[DFT-HSE06] SrPtSb (P63/mmc): theoretical bandgap = 0.00 eV
[DFT-PBEsol] CuC2N3 (Pnma), under biaxial strain of -2% in the (001) plane: theoretical bandgap = 2.44 eV
[DFT-PBEsol] Rh3Ni5 (Cmmm): theoretical bandgap = 0.00 eV
[DFT-HSE06] Pd2SeS3 (P21), under biaxial strain of -0.8% in the (001) plane: theoretical bandgap = 0.94 eV
[BLYP] Mg2Cd4Se2S3Te (Cm), +3.6% shear strain between [100] and [010]: theoretical bandgap = 0.97 eV
[DFT-r2SCAN] HfTiZr4Si4 (P4/m), under biaxial strain of +2% in the (001) plane: theoretical bandgap = 0.00 eV
[rVV10+U+SOC] Mg5NbO6 (C2/m) (remark: doubtful: a missing or small moment may come from starting with too little spin, or none): theoretical bandgap = 0.00 eV
[PBEsol+DMFT] TiW6Al (R-3m): theoretical bandgap = 0.00 eV
[HSEsol] Bi2SiN2O2 (P-3m1), in the Bi2CN2O2 lattice: theoretical bandgap = 1.15 eV
[DFT-HSE06] KSbF6 (R-3): theoretical bandgap = 7.63 eV
[TPSS] rhombohedral BaBiO3, [0001], [11-20] shear strain component = +3.6% (remark: doubtful: the cells may differ in a second way, such as a distortion that only some of them made, so their differences needn't come from the stated change): theoretical bandgap = 0.37 eV
[DFT-HSE06] In5AlP5Bi (P3m1): theoretical bandgap = 0.00 eV
[revTPSS] Pb3Y2MoO9 (P-3m1): theoretical bandgap = 2.02 eV
[DFT-PBEsol] Fe6AlGaB (P-6), spin polarization neglected: theoretical bandgap = 0.00 eV
[RS-DDH] C13H10N4Te5 (C2), (010)-plane biaxial strain: +1.5%, cell clamped out of plane: theoretical bandgap = 2.56 eV
[vdW-DF3-opt1] CuCN2 (R-3m): theoretical bandgap = 0.00 eV
[HSE06+D3(BJ)] C7H6N4Se (P-1): theoretical bandgap = 2.51 eV
[DFT-HSE06] CaTl2Bi2 (P63/mmc): theoretical bandgap = 0.00 eV
[DFT-HSE06] BaAlBr6 (Fm-3m), in the CaAlBr6 lattice: theoretical bandgap = 0.00 eV
[PBEsol+DMFT] TiW3S4Se4 (P3m1): theoretical bandgap = 0.00 eV
[RS-DDH] GaSCl (P21/m): theoretical bandgap = 4.85 eV
[DFT-HSE06] CsBiS2 (R3m), on the lattice of RbBiS2: theoretical bandgap = 1.72 eV; vs observed: unstrained CsBiS2 (γ): band gap = 1.1 eV
[HSE12] HfO2 (P42/nmc), uniaxially strained by -0.8% along [110]: theoretical bandgap = 6.85 eV; vs observed: unstrained HfO2 (monoclinic, P21/c): band gap = 6.0 eV (approximate)
[DFT-PBEsol] Ruddlesden–Popper Sr3V2O7, uniaxially strained by +2.4% along [100]: theoretical bandgap = 0.00 eV
[vdW-DF-cx] In4GaPSb4 (R3m): theoretical bandgap = 0.00 eV
[DFT (LDA)] IrNi3Si2 (P-6m2): theoretical bandgap = 0.00 eV
[rev-vdW-DF2] HfTiZr2Te8 (C2): theoretical bandgap = 0.00 eV
[vdW-DF-cx] TaW3S5Se3 (Cm), under biaxial strain of -2% in the (100) plane: theoretical bandgap = 0.00 eV
[DFT-HSE06] MoAl2 (P6422): theoretical bandgap = 0.00 eV; vs observed: MoAl2 (phase not stated): band gap = 0 eV (metallic, no gap)
[DFT-HSE06] Cu3Mg (Pm-3m): theoretical bandgap = 0.00 eV
[DFT-HSE06] Hf2RuIr (Fm-3m): theoretical bandgap = 0.00 eV
[DFT (LDA)] RbLiSe (P4/nmm), ε = +2.4% along [100], all other strain components zero: theoretical bandgap = 2.13 eV